First-principles data

SnSi7C8 (space group Pm, #6), applied [010]–[001] shear of +2.25% by DFT (PBEsol) -> hole mass (harmonic mean over directions) 0.655 m_e
LiBaBi (space group P-62m), +1% uniaxial strain along [0001] by PBE+D3(BJ) -> volume 32.6 Å³ per atom
C (space group Fd-3m) by DFT (PBE) -> bulk modulus 426 GPa [measured: bulk modulus = 443 GPa (diamond)]
AlTiNbO6 (space group P4_2nm, #102) by MACE-MPA-0 (machine-learned potential) -> lowest optical phonon at the zone centre (negative if imaginary) -70.35 cm⁻¹
CdZnSi2O6 (space group R3, #146), +3% isotropic strain within the (0001) plane by DFT (PBEsol) -> energy relative to the unstrained cell 24.42 meV/atom, mean in-plane stress, positive in tension 13.14 GPa
HfZrSe4 (space group P2_1/m, #11), -2% uniaxial deformation along [100] by r2SCAN meta-GGA -> volume 23.2 Å³ per atom
Au4InGe (space group R3, #146) by PET-OMAD-S (machine-learned potential) -> volume 17.9 Å³ per atom
Li2BiNbO6 (space group R3, #146) by MACE-MPA-0+D3(BJ) (machine-learned potential) -> volume 11.3 Å³ per atom